Computed values

* TlSe-type In<sub>0.5</sub>Ga<sub>0.5</sub>Te(1 0 0) surface, 12.4-Å-thick slab: HISS (remark: doubtful: it includes the strain energy of another functional's geometry) surface energy γ 0.15 J m-2
* TiNi<sub>2</sub>Ga(1 1 0) surface (space group No. 123), 4.3-Å-thick slab: r²SCAN surface energy γ 1.34 J m-2
* SrMg<sub>3</sub>Cu(0 0 1) surface (space group No. 11), 13.7-Å-thick slab: r²SCAN surface energy γ 0.73 J m-2
* MoNiB<sub>2</sub>(0 1 0) surface (space group No. 11), 4.5-Å-thick slab: r²SCAN surface energy γ 3.24 J m-2
* Ti<sub>5</sub>WCo<sub>4</sub>(1 1 0) surface (space group No. 123), 6.4-Å-thick slab: SevenNet-l3i5 (machine-learned potential) surface energy γ 1.69 J m-2
* La<sub>4</sub>N<sub>2</sub>O(11-20) surface (space group No. 166), 9.1-Å-thick slab: MACE-MPA-0 (machine-learned potential) surface energy γ 0.76 J m-2
* ordered Ta<sub>0.5</sub>Nb<sub>0.5</sub>C(1 0 0) surface (space group No. 129), 9.4-Å-thick slab: r²SCAN+SOC (remark: doubtful: it includes the strain energy of another functional's geometry) surface energy γ 3.25 J m-2
* AlVO<sub>4</sub>(0 0 1) surface (space group No. 12), 6.0-Å-thick slab: GGA-PBEsol surface energy γ 0.55 J m-2
* CdHgZnSe<sub>3</sub>(0 1 0) surface (space group No. 8), 10.5-Å-thick slab: optB86b-vdW (remark: doubtful: it includes the strain energy of another functional's geometry) surface energy γ 0.40 J m-2
* CuBiS<sub>2</sub>(11-20) surface (space group No. 166), 6.3-Å-thick slab: GGA-PBEsol surface energy γ 0.40 J m-2
* ZrCo<sub>4</sub>Ge<sub>6</sub>(0 0 1) surface (space group No. 121), 4.3-Å-thick slab: GGA-PBEsol surface energy γ 1.67 J m-2
* BaCuSeF(1 0 0) surface (space group No. 129), 8.3-Å-thick slab: SevenNet-l3i5+D3(BJ) (machine-learned potential) surface energy γ 0.55 J m-2
* Mg<sub>2</sub>TaN<sub>3</sub>(1 1 0) surface (space group No. 15), 9.9-Å-thick slab: GGA-PBEsol surface energy γ 1.55 J m-2
* Rh<sub>2</sub>Ga<sub>2</sub>Ge(10-10) surface (space group No. 164), 7.2-Å-thick slab: AM05 (remark: doubtful: it includes the strain energy of another functional's geometry) surface energy γ 1.62 J m-2
* IrCu (space group C2/m), (010) surface, 8.0 Å film: r²SCAN+SOC (remark: doubtful: it includes the strain energy of another functional's geometry) surface energy γ 2.20 J m-2
* AuCoO<sub>2</sub>(11-20) surface (space group No. 166), 10.0-Å-thick slab: GGA-PBEsol (remark: doubtful) surface energy γ 1.46 J m-2
* U<sub>2</sub>PN<sub>2</sub>(10-11) surface (space group No. 164), 11.6-Å-thick slab: LDA (remark: doubtful) surface energy γ 2.32 J m-2
* Ti<sub>2</sub>Te<sub>3</sub>(1 0 0) surface (space group No. 12), 12.0-Å-thick slab: GGA-PBEsol surface energy γ 0.23 J m-2
* Ta<sub>3</sub>GeSi<sub>5</sub>(0 0 1) surface (space group No. 5), 19.8-Å-thick slab: GGA-PBEsol surface energy γ 2.62 J m-2
* MgCN2 (space group Pnma), (010) surface, 6.5 Å film: HSE surface energy γ 0.64 J m-2
* Cr<sub>4</sub>SnS<sub>8</sub>(1 1 0) surface (space group No. 216), 10.6-Å-thick slab: LDA (remark: doubtful: it includes the strain energy of another functional's geometry) surface energy γ 0.88 J m-2
* YPt2In (space group P21/m), (010) surface, 6.5 Å film: PET-MAD-S 1.6 (machine-learned potential) surface energy γ 1.37 J m-2
* Ni<sub>3</sub>InAl<sub>2</sub>(1 0 1) surface (space group No. 123), 11.1-Å-thick slab: HSE (remark: doubtful: it includes the strain energy of another functional's geometry) surface energy γ 1.89 J m-2
* TiAlN(1 0 0) surface (space group No. 119), 4.2-Å-thick slab: HSEsol (remark: doubtful: it includes the strain energy of another functional's geometry) surface energy γ 1.35 J m-2
* Ba<sub>4</sub>CaAg(1 1 0) surface (space group No. 123), 11.6-Å-thick slab: GGA-PBEsol surface energy γ 0.39 J m-2
* Pt<sub>4</sub>In(1 0 0) surface (space group No. 87), 9.4-Å-thick slab: HISS (remark: doubtful: it includes the strain energy of another functional's geometry) surface energy γ 1.75 J m-2
* RhCu<sub>2</sub>In(1 0 0) surface (space group No. 119), 7.8-Å-thick slab: GAM (remark: doubtful: it includes the strain energy of another functional's geometry) surface energy γ 1.41 J m-2
* Fe<sub>2</sub>Co(10-10) surface (space group No. 164), 3.4-Å-thick slab: EAM (force field) surface energy γ 1.99 J m-2
* scheelite LaNbO<sub>4</sub>(1 0 1) surface, 9.7-Å-thick slab: PET-MAD-S 1.6+D3(BJ) (machine-learned potential) surface energy γ 1.19 J m-2
* Rh<sub>3</sub>Zn<sub>2</sub>Sb(11-20) surface (space group No. 164), 8.7-Å-thick slab: SCAN+rVV10 (remark: doubtful: it includes the strain energy of another functional's geometry) surface energy γ 1.54 J m-2
* Nb<sub>3</sub>W<sub>4</sub>Mo<sub>4</sub>(1 1 0) surface (space group No. 12), 8.9-Å-thick slab: HSE (remark: doubtful: it includes the strain energy of another functional's geometry) surface energy γ 3.38 J m-2
* Pt<sub>2</sub>NiSi<sub>4</sub>(11-20) surface (space group No. 166), 5.7-Å-thick slab: GGA-PBEsol surface energy γ 1.50 J m-2